DFT results

[r2SCAN meta-GGA] ZrNiRhIr in Pmmm, No. 47: absolute value of eQV_zz/h at the nickel nucleus = 3.13 MHz, highest Ni NQR frequency = 1.56 MHz, electric field gradient Vzz at Rh = -5.80 ×10²¹ V/m², EFG asymmetry parameter η at the Rh site = 0.68
[r2SCAN+rVV10] C₉H₁₃F₆N₂O₂PRu in P1, No. 1: density-of-states mass of conduction electrons = 14 mₑ, conduction-band effective DOS at 300 K = 1.4e+21 per cm³, gap to the next-higher conduction band = 0.17 eV, effective mass of holes = 32 mₑ, valence-band density-of-states effective mass = 15 mₑ, 300 K effective density of valence-band states NV = 1.5e+21 per cm³
[r2SCAN meta-GGA] BaCd₂O₃ in Pmmn, No. 59: electric field gradient Vzz at Ba = -3.13 ×10²¹ V/m², EFG asymmetry parameter η at the Ba site = 0.28, absolute value of eQV_zz/h at the barium nucleus = 17.8 MHz, highest Ba NQR frequency = 9.04 MHz, electric field gradient Vzz at Cd = 7.90 ×10²¹ V/m², EFG asymmetry parameter η at the Cd site = 0.61
[r2SCAN meta-GGA] BaRhTaO6 in P312: G = 34.1 GPa, Young modulus = 91.3 GPa, ν = 0.34, calculated density = 6.20 g/cm³, B = 88.4 GPa, elastic anisotropy (universal index) = 1.5